First-principles data

- wurtzite zinc oxide in P63mc, No. 186, Li(i)–Cu(Zn), charge 0, Cs symmetry, local vibrational mode: the 4th highest of 7: r2SCAN (remark: may lie within the host's longitudinal optical band) angle between the c axis and the displacement of the defect Li atom 1 °